Simulation summary

## TiSi2 (Cmcm), randomly placed Ti vacancies, 6.1 per 100 lattice sites, or 18% of the Ti sites
DFT-PBEsol results
N(EF): 0.33 states/(eV atom)

## hydroxylated monoclinic HfO2(-111), with 2.3 terminal OH and 2.3 bridging OH per nm², band of the skeletal bend at W bonded to five F and two O (mixed with the Hf-F stretch of F bonded to Hf and W; the highest in wavenumber of 3 such; one mode per cell) at the reacting site after the step O-H* + WF6 → O-WF5* + HF, 1.3 nm² cell
rev-vdW-DF2 results
remark: not checked against measurements; the product may have lower forms
infrared intensity I⊥ (per cell, field perpendicular to the surface plane): 19 km/mol

## cobalt disilicide (CoSi2) (Fm-3m), C1 fluorite lattice, fully relaxed shear along [100] on the (001) plane
DFT-r2SCAN results
strain perpendicular to the slip plane at a shear strain of 1.4%: 0.0 %
strain perpendicular to the slip plane at a shear strain of 3.5%: -0.1 %
strain perpendicular to the slip plane at a shear strain of 7%: -0.5 %

## HN(CH3)2 on Al/Rh-terminated RhAl(110)
rev-vdW-DF2 results
minimum bond length from adsorbed-species nitrogen to surface aluminum: 2.12 angstrom
length of the C–N bond in the adsorbed state: 1.48 angstrom

## clean Si(001)-(2×1) surface, εxx = εyy = +3.0%, reaction SiH4(g) → SiH3* + H* (dissociative adsorption) at the two atoms of one dimer (bare Si and bare Si), surface supercell of 2.51 nm²
transition-state theory on rev-vdW-DF2//r²SCAN+rVV10 results
remark: r2SCAN+rVV10 missed its lab check on barriers
log k (base 10, s⁻¹) referenced to the adsorbed state, T = 800 °C: 11.0

## amorphous ternary oxide containing indium and gallium in a mole ratio of 2 to 1, O atom (neighbours In at 2.06 Å (which has 3 O), In at 2.14 Å (6 O), In at 2.18 Å (6 O); 3.71 Å from the defect) at an O vacancy (charge +1; the missing O was bonded to 4 In; nearest metals In at 2.1 Å, In at 2.2 Å, In at 2.3 Å, In at 2.7 Å and Ga at 3.6 Å)
LAK on r²SCAN geometries results
remark: not checked against measurements; a learned potential made the glass; this form is never the stable one in HSE06
isotropic component of the ¹⁷O hyperfine tensor: -26.6 MHz
¹⁷O hyperfine tensor eigenvalue closest to zero: -16.4 MHz
¹⁷O HFC tensor principal value of intermediate magnitude: -16.6 MHz
¹⁷O hyperfine principal value (largest in magnitude): -46.7 MHz

## a-Si3N4 surface bearing 4.3 NH2 groups and 4.3 NH groups per nm², reaction C2F3O2* + H* → CHF3 + CO2* at a full inhibitor layer of CF3COOH (bound by CF3COOH + NH2* → C2O2F3* + NH3; 3.4 per nm²), supercell area of 1.16 nm²
transition-state theory on rev-vdW-DF2//r²SCAN+rVV10 results
remark: r2SCAN+rVV10 missed its lab check on layers' densities and losses; its edge-sharing tetrahedra may be unusually reactive; one patch of a glass that a learned potential made; the slab has a lower form
Arrhenius Ea of the forward reaction at 250 °C: 2.67 eV
250 °C rate constant in the forward direction, as log10(k/s⁻¹): -12.0
log10 kr (reverse reaction, kr in s⁻¹) at 250 °C: -16.1
Arrhenius activation energy of the gaseous product's desorption step, 250 °C: 0.29 eV
log10(k_des/s⁻¹) of the gaseous product at 250 °C: 12.6

## B-doped Al(111) (one substitutional B in the topmost layer), optimized geometry has B off its nominal site
BEEF-vdW on rescaled rev-vdW-DF2 geometries results
remark: the same calculation in rev-vdW-DF2 missed its lab check on pure metals
ΔE for host + BH3(g) → host with B in place of one Al + 3/2 H2(g) + Al(s): 0.75 eV
segregation energy relative to the equivalent site 4.7 Å below the surface (negative if this site is favored): -0.29 eV

## alpha-quartz silica (P3221), B(Si)-Ge(Si) associate, charge 0, spin 1/2, about C1 symmetry, nucleus: Si with 4 O at 1.61 to 1.62 Å, 4.35 Å from the atom with the most spin
DD-PBE0 on HSE06 geometries results
spin density integrated over the atom's Voronoi cell: 0.000 electrons

## isolated neutral Sc–Tc atom pair, minimum-energy electronic state among those found
scalar-relativistic r²SCAN results
ε_HOMO(R = 0.25 Å): -5.60 eV
ε_HOMO(R = 0.3 Å): -5.49 eV
ε_HOMO(R = 0.35 Å): -3.98 eV
ε_HOMO(R = 0.4 Å): -5.20 eV
ε_HOMO(R = 0.45 Å): -4.67 eV
ε_HOMO(R = 0.5 Å): -3.62 eV

## vacancy-compensated Sb-doped Pca2₁ HfO2, Sb on 18.8% of cation sites and vacancies on 4.69% of O sites, σ = 0, Hf26Sb6O61 SQS (one configuration), homogeneous P reversal through Pbcm, O anions traversing the metal planes
r²SCAN+rVV10 results
average relative displacement of anions and cations on polarization reversal: 0.769 angstrom
average dynamical charge per anion along the switching path: -2.18 e

## interstitial hydrogen in amorphous indium gallium zinc oxide (In:Ga:Zn = 1:1:4)
HISS results
remark: a learned potential made the glass; not checked against measurements
site-to-site standard deviation of the minimum single-hop proton migration barrier to another O, q = +1: 0.28 eV

## bare Ru(0001) versus methylated amorphous SiO2 (a model of SiOCH), with 2.8 Si-CH3 and 1.4 OH per nm², initial uptake of (2,4-dimethylpentadienyl)(ethylcyclopentadienyl)ruthenium after the inhibitor 3-hexyne (100 Pa; a layer with a one-molecule gap in each cell wherever it stays), precursor at 10 Pa
transition-state theory on optB88-vdW//r²SCAN+rVV10 (no better than guessing on published processes) results
remark: r2SCAN+rVV10 missed its lab check on sticking probabilities; first steps on ideal surfaces, not a film's selectivity; one patch of a glass that a learned potential made; the limits are for a further step that takes 1 s or no time; the slab may have a lower form; this approach missed its lab check on selectivity; uptake on Ru(0001) is rough; uptake on SiOCH may be too low
lower limit of log10 of the uptake-rate ratio Ru(0001)/SiOCH at 150 °C: -5.6
upper limit of the common logarithm of the uptake rate on Ru(0001) divided by that on SiOCH, 150 °C: -4.1

## H-free a-SiO_xC_y with 9 at.% C (cell composition Si42C10O64), reaction Si-O + HF → Si-F + H-O of one molecule with one Si-O bond, at one 1.68 Å bond picked for a low product, with the attacked Si bonded to 3 O and 1 C, and the leaving O to 2 Si at an angle of 125° to the bond, with the molecule beside it, before it reacts
r²SCAN+rVV10 results
remark: the glass is a bond-switching model
Si–O distance (attacked atom to leaving atom): 1.71 angstrom
Si–F distance (attacked atom to the molecule's F): 3.29 angstrom
separation between the incoming molecule's F and the transferred H: 0.95 angstrom
d(O_leaving–H_transferred): 1.82 angstrom

## YAl3N4 (Cm), P(Al), alloy with ordered site occupancy, 2a crystallographic site with 4 adjacent nitrogen atoms, 1.96 Å away on average, μi set to the energy per atom of each pure element
DFT-HSE06 results
remark: not checked against measurements
energy of defect formation with the Fermi level at the gap centre: 1.83 eV
most stable charge state with the Fermi level at midgap: 2 e
formation energy at the VBM for charge state +2: -1.91 eV

## adsorbate-free Rh(111), Cl atom (bonded to Nb, and to 2 Rh of the surface; one of 2 alike) of intact adsorbed NbCl5, coverage = 1.01/nm2
r²SCAN ΔSCF on r²SCAN+rVV10 geometries results
remark: its lab check passed, but had no case like this; at best metastable, as a reacted form is lower
EB(Cl 2p3/2) (EF = 0, calibrated to one experimental line): 198.60 eV